Computed values

## diamond cubic Si, Au-Te pair (Au_Si–Te_Si), charge +1, spin 1, about C3v symmetry, nucleus: Si with 4 Si at 2.32 to 2.36 Å, 3.69 Å from the atom with the most spin, mean of 3 alike
PBEsol on HSE06 geometries results
remark: the ground state is unsure; the isotropic part lacks core polarization
²⁹Si Fermi contact term: 1.69 MHz
anisotropic ²⁹Si hyperfine constant b (A∥ = a + 2b): -0.61 MHz